First-principles data

| formula | case | theory | remark | energy of formation from the perovskites, 0.5 SrTiO₃ + 0.5 LaAlO₃ [meV per formula unit] |
|---|---|---|---|---|
| a (001) superlattice of perovskite SrTiO3 and LaAlO3 | 1 and 1 cation planes in turn, stress-free | r2SCAN+rVV10 | not checked against measurements | 40.5 |